We ran r²SCAN on Ba5PN5 in C2/m and found that its square root of the per-axis mean-square displacement (MSD) of Ba at 0 K is 0.039 Å, its square root of the per-axis mean-square displacement (MSD) of P at 0 K is 0.043 Å and its square root of the per-axis mean-square displacement (MSD) of N at 0 K is 0.064 Å.
When the rubidium arsenide Rb2As3 in Fmmm is calculated with r²SCAN+rVV10, the square root of the per-axis mean-square displacement (MSD) of Rb at 0 K is 0.056 Å and the square root of the per-axis mean-square displacement (MSD) of As at 0 K is 0.054 Å.
When the Zr-Ir-Al compound Zr6Ir7Al16 in Fm-3m is calculated with r²SCAN, the square root of the per-axis mean-square displacement (MSD) of Zr at 0 K is 0.038 Å, the square root of the per-axis mean-square displacement (MSD) of Ir at 0 K is 0.029 Å and the square root of the per-axis mean-square displacement (MSD) of Al at 0 K is 0.048 Å.
When the Ca-Cr-Al compound CaCr2Al20 in Fd-3m is calculated with r²SCAN, the square root of the per-axis mean-square displacement (MSD) of Ca at 0 K is 0.049 Å, the square root of the per-axis mean-square displacement (MSD) of Cr at 0 K is 0.040 Å and the square root of the per-axis mean-square displacement (MSD) of Al at 0 K is 0.055 Å.
We ran r²SCAN+U on AlWO4 in C2/m and found that its square root of the per-axis mean-square displacement (MSD) of Al at 0 K is 0.042 Å, its square root of the per-axis mean-square displacement (MSD) of W at 0 K is 0.024 Å and its square root of the per-axis mean-square displacement (MSD) of O at 0 K is 0.049 Å.
We ran r²SCAN on Hf2 In1 O12 P3 in R-3c and found that its square root of the per-axis mean-square displacement (MSD) of In at 0 K is 0.063 Å, its square root of the per-axis mean-square displacement (MSD) of Hf at 0 K is 0.028 Å, its square root of the per-axis mean-square displacement (MSD) of P at 0 K is 0.039 Å and its square root of the per-axis mean-square displacement (MSD) of O at 0 K is 0.064 Å.
When the indium chromium fluoride InCrF6 in R-3 is calculated with r²SCAN+U, the square root of the per-axis mean-square displacement (MSD) of In at 0 K is 0.035 Å, the square root of the per-axis mean-square displacement (MSD) of Cr at 0 K is 0.039 Å and the square root of the per-axis mean-square displacement (MSD) of F at 0 K is 0.063 Å.
When the terbium copper sulfide TbCuS2 in P2_1/c is calculated with r²SCAN, the square root of the per-axis mean-square displacement (MSD) of Tb at 0 K is 0.034 Å, the square root of the per-axis mean-square displacement (MSD) of Cu at 0 K is 0.052 Å and the square root of the per-axis mean-square displacement (MSD) of S at 0 K is 0.049 Å.
When the strontium palladium hafnium oxide Sr2PdHfO6 in P2_1/c is calculated with r²SCAN, the square root of the per-axis mean-square displacement (MSD) of Sr at 0 K is 0.041 Å, the square root of the per-axis mean-square displacement (MSD) of Pd at 0 K is 0.027 Å, the square root of the per-axis mean-square displacement (MSD) of Hf at 0 K is 0.027 Å and the square root of the per-axis mean-square displacement (MSD) of O at 0 K is 0.058 Å.
We ran r²SCAN+rVV10 on CuPdF4 in P21/c and found that its square root of the per-axis mean-square displacement (MSD) of Cu at 0 K is 0.046 Å, its square root of the per-axis mean-square displacement (MSD) of Pd at 0 K is 0.038 Å and its square root of the per-axis mean-square displacement (MSD) of F at 0 K is 0.065 Å.
We ran r²SCAN on the niobium boride Nb5B6 in Cmmm and found that its square root of the per-axis mean-square displacement (MSD) of Nb at 0 K is 0.029 Å and its square root of the per-axis mean-square displacement (MSD) of B at 0 K is 0.053 Å.
When Ag1 P1 S4 Zn1 in Pna2_1 is calculated with r²SCAN, the square root of the per-axis mean-square displacement (MSD) of Ag at 0 K is 0.053 Å, the square root of the per-axis mean-square displacement (MSD) of Zn at 0 K is 0.050 Å, the square root of the per-axis mean-square displacement (MSD) of P at 0 K is 0.046 Å and the square root of the per-axis mean-square displacement (MSD) of S at 0 K is 0.054 Å.
When the yttrium germanide Y5Ge3 in P6_3/mcm is calculated with r²SCAN, the square root of the per-axis mean-square displacement (MSD) of Y at 0 K is 0.041 Å and the square root of the per-axis mean-square displacement (MSD) of Ge at 0 K is 0.043 Å.
We ran r²SCAN+U on the lanthanum manganese gallium oxide La2MnGaO6 in P2_1/c and found that its square root of the per-axis mean-square displacement (MSD) of La at 0 K is 0.034 Å, its square root of the per-axis mean-square displacement (MSD) of Mn at 0 K is 0.036 Å, its square root of the per-axis mean-square displacement (MSD) of Ga at 0 K is 0.035 Å and its square root of the per-axis mean-square displacement (MSD) of O at 0 K is 0.058 Å.
When ZnMnAsO6 in P-31c is calculated with r²SCAN+U, the square root of the per-axis mean-square displacement (MSD) of Zn at 0 K is 0.045 Å, the square root of the per-axis mean-square displacement (MSD) of Mn at 0 K is 0.037 Å, the square root of the per-axis mean-square displacement (MSD) of As at 0 K is 0.036 Å and the square root of the per-axis mean-square displacement (MSD) of O at 0 K is 0.053 Å.
We ran r²SCAN+rVV10 on the lanthanum scandium selenide LaScSe3 in Pnma and found that its square root of the per-axis mean-square displacement (MSD) of La at 0 K is 0.038 Å, its square root of the per-axis mean-square displacement (MSD) of Sc at 0 K is 0.047 Å and its square root of the per-axis mean-square displacement (MSD) of Se at 0 K is 0.042 Å.
We ran r²SCAN on SrPbCdO2Br2 in Cm and found that its square root of the per-axis mean-square displacement (MSD) of Sr at 0 K is 0.045 Å, its square root of the per-axis mean-square displacement (MSD) of Pb at 0 K is 0.036 Å, its square root of the per-axis mean-square displacement (MSD) of Cd at 0 K is 0.045 Å, its square root of the per-axis mean-square displacement (MSD) of O at 0 K is 0.060 Å and its square root of the per-axis mean-square displacement (MSD) of Br at 0 K is 0.052 Å.
When Ba2TiS4 in Pnma is calculated with r²SCAN+rVV10, the square root of the per-axis mean-square displacement (MSD) of Ba at 0 K is 0.044 Å, the square root of the per-axis mean-square displacement (MSD) of Ti at 0 K is 0.043 Å and the square root of the per-axis mean-square displacement (MSD) of S at 0 K is 0.062 Å.
When LiClO4·H2O in C2/c is calculated with r²SCAN, the square root of the per-axis mean-square displacement (MSD) of Li at 0 K is 0.098 Å, the square root of the per-axis mean-square displacement (MSD) of H at 0 K is 0.155 Å, the square root of the per-axis mean-square displacement (MSD) of Cl at 0 K is 0.049 Å and the square root of the per-axis mean-square displacement (MSD) of O at 0 K is 0.072 Å.
We ran r²SCAN on the lanthanum platinum oxide La6PtO12 in R-3 and found that its square root of the per-axis mean-square displacement (MSD) of La at 0 K is 0.033 Å, its square root of the per-axis mean-square displacement (MSD) of Pt at 0 K is 0.027 Å and its square root of the per-axis mean-square displacement (MSD) of O at 0 K is 0.060 Å.
When MgZrPd2Bi2 in I-42d is calculated with r²SCAN, the square root of the per-axis mean-square displacement (MSD) of Mg at 0 K is 0.063 Å, the square root of the per-axis mean-square displacement (MSD) of Zr at 0 K is 0.037 Å, the square root of the per-axis mean-square displacement (MSD) of Pd at 0 K is 0.038 Å and the square root of the per-axis mean-square displacement (MSD) of Bi at 0 K is 0.032 Å.
When Br1 Fe1 O3 Sr2 in P4/nmm is calculated with r²SCAN+U+rVV10, the square root of the per-axis mean-square displacement (MSD) of Sr at 0 K is 0.040 Å, the square root of the per-axis mean-square displacement (MSD) of Fe at 0 K is 0.038 Å, the square root of the per-axis mean-square displacement (MSD) of O at 0 K is 0.060 Å and the square root of the per-axis mean-square displacement (MSD) of Br at 0 K is 0.046 Å.
We ran r²SCAN+U on NiCr2GeO6 in R3 and found that its square root of the per-axis mean-square displacement (MSD) of Ni at 0 K is 0.038 Å, its square root of the per-axis mean-square displacement (MSD) of Cr at 0 K is 0.035 Å, its square root of the per-axis mean-square displacement (MSD) of Ge at 0 K is 0.032 Å and its square root of the per-axis mean-square displacement (MSD) of O at 0 K is 0.049 Å.
When the silver beryllium tin sulfide Ag2BeSnS4 in I-42m is calculated with r²SCAN, the square root of the per-axis mean-square displacement (MSD) of Ag at 0 K is 0.057 Å, the square root of the per-axis mean-square displacement (MSD) of Be at 0 K is 0.071 Å, the square root of the per-axis mean-square displacement (MSD) of Sn at 0 K is 0.039 Å and the square root of the per-axis mean-square displacement (MSD) of S at 0 K is 0.053 Å.